Compound	Space group	Case	Method	Ionization energy [eV]
ferroelectric LiTaO3(11-20) surface	R3c, #161	5.2 Å film	r2SCAN meta-GGA	6.63
Sc2SnO5	-	(001) surface slab, about 10 Å thick (on the ordered crystal's own axes)	HSE06 hybrid DFT	6.45